First-principles data

Q: What does DFT-LDA give for IrPtAl2 (R-3m) (2 + 2 superlattice)?
A: The electronic density of states near the Fermi level (within about 0.4 eV) is 0.456 states/eV per atom.

Q: What does AM05 give for MgAuB4 (P6/mmm) (1 + 1 superlattice)?
A: The electronic density of states near the Fermi level (within about 0.4 eV) is 0.289 states/eV per atom.

Q: What does optB88-vdW give for PdPtSb2Yb2 (Pmn2_1) ((2,2) superlattice)?
A: The electronic density of states near the Fermi level (within about 0.4 eV) is 0.688 states/eV per atom.

Q: What does v2-sregTM give for AgCuFe2Pd4 (P4/mmm) ((1,1) superlattice)?
A: The electronic density of states near the Fermi level (within about 0.4 eV) is 0.636 states/eV per atom, the spin polarisation in the vicinity of the Fermi level is -51.43 % and the maximum spin magnetic moment on a single atom is 3.057 Bohr magnetons.